First-principles data

According to r²SCAN-L, a Se_i^0 center in Se (P212121) (32-site supercell, all Δμ = 0 relative to the elemental phases) (remark: doubtful: it includes the strain energy of another functional's geometry) has an E_form of 0.33 eV. According to SCAN, a V_As^0 center in GaBa2AsO (P-1) (supercell size: 30 atoms) has a calculated HOMO-LUMO gap of 0.000 eV. At the WC level, the (11-20) facet of RhRb2F6 (P-3m1) (film thickness 8.8 Å) (remark: doubtful: it includes the strain energy of another functional's geometry) shows a surface energy of 0.34 J m-2. According to PBE0, Cd3Zn2MgS2Se4 (Cm) (remark: doubtful: it includes the strain energy of another functional's geometry) has a ΔE_mix vs. Cm MgZn5S2Se4 and Cm MgCd5S2Se4 of 1.788 meV atom⁻¹. At the r2SCAN level, a V_La^0 center in CoLa (P63/mmc) (supercell size: 32 atoms) shows an average DOS within approximately ±0.4 eV of the Fermi level of 0.588 states/eV per atom, a spin polarization around the Fermi energy of -9.36 % and a largest local magnetic moment (spin contribution) of 1.210 μB. According to r2SCAN, the (100) facet of Al5Co2Hf (I4/mmm) (film thickness 3.9 Å) has a vacuum work function of 4.33 eV. According to HSE12, Sb2OS2 (P4/nmm) has a calculated band gap of 0.68 eV. According to PBEsol, YRh2NiSi2 (Imma) has an average DOS within approximately ±0.4 eV of the Fermi level of 0.405 states/eV per atom. At the r2SCAN level, the (11-20) facet of CuAgBa2 (R3m) (film thickness 6.9 Å) shows a surface energy of 0.52 J m-2. At the PBEsol level, a Hf_Fe^0 center in Fe4HfGe2 (P42/mnm) (supercell size: 28 atoms) (remark: doubtful) shows an average DOS within approximately ±0.4 eV of the Fermi level of 0.888 states/eV per atom, a spin polarization around the Fermi energy of -1.12 %, a total spin moment per cell of 11.88 μB and a largest local magnetic moment (spin contribution) of 1.151 μB. At the PBEsol level, Sn5InAu4 (C2/m) shows an average DOS within approximately ±0.4 eV of the Fermi level of 0.394 states/eV per atom. At the HSE06+D3 level, a two-dimensional crystal of PtSn3S8 (R-3m) (2 monolayers) shows an energy of cleavage of 0.23 J m-2.